Calculated properties

- zinc-blende beryllium selenide: DFT-r2SCAN distance to the next valence band 0.00 eV
- orthorhombic Nd(SeO3)Cl (#62): r2SCAN shifted to the HSE06 gap refractive index at long wavelengths 1.91, electronic permittivity 3.66, refractive index at 589 nm 1.95, birefringence at long wavelengths 0.030, birefringence at 589 nm 0.033, Abbe number 38
- monoclinic Co2VS3 (#11): r2SCAN+rVV10 electrons per atom (filled shells, Co 3d) 7.7, band centre from the valence band top (filled shells, Co 3d) -2.55 eV, electrons per atom (filled shells, V 3d) 3.9, band centre from the valence band top (filled shells, V 3d) -2.34 eV, electrons per atom (filled shells, S 3p) 4.6, band centre from the valence band top (filled shells, S 3p) -4.13 eV
- monoclinic Pd5Ge (#12): DFT-r2SCAN electrons per atom (filled shells, Pd 4d) 9.3, band centre from the Fermi level (filled shells, Pd 4d) -2.68 eV, electrons per atom (filled shells, Ge 4s) 1.4, band centre from the Fermi level (filled shells, Ge 4s) -9.39 eV, electrons per atom (filled shells, Ge 4p) 2.6, band centre from the Fermi level (filled shells, Ge 4p) -4.40 eV
- tetragonal Ti3InGa2 (#123): DFT-r2SCAN colour CIELAB (L*) 75, colour CIELAB (a*) 0.00, colour CIELAB (b*) 2, colour CIELAB (C*) 2
- orthorhombic KNbO(SeO3)2 (#36): r2SCAN+rVV10 field gradient Vzz (K) 4.01 ×10²¹ V/m², field gradient's asymmetry (K) 0.11, quadrupole coupling size (K) 5.85 MHz, highest NQR line (K) 2.93 MHz, field gradient Vzz (Nb) -7.28 ×10²¹ V/m², field gradient's asymmetry (Nb) 0.14
- orthorhombic TiRuB (#55): DFT-r2SCAN resistivity times mean free path along worst axis 90.4 ×10⁻¹⁶ Ω m²
- orthorhombic PbZnNiO4 (#74): r2SCAN+U formation energy -1.30 eV/atom
- monoclinic La2Zn2N3 (#12): DFT-r2SCAN reflectance (450 nm) 29 %, reflectance (550 nm) 27 %, reflectance (633 nm) 24 %, reflectance (650 nm) 25 %
- rhombohedral BiMo6Se8 (#148): DFT-r2SCAN volume 21.1 Å³/atom
- cubic barium hexafluorogermanate (#225): DFT-r2SCAN nearest neighbours (Ge–F) 1.80 Å, nearest neighbours (Ba–F) 2.59 Å
- trigonal SrFeRuO6 (#149): r2SCAN+U hole mass (in the ab plane) 1.3 m_e, hole mass (along c) 43 m_e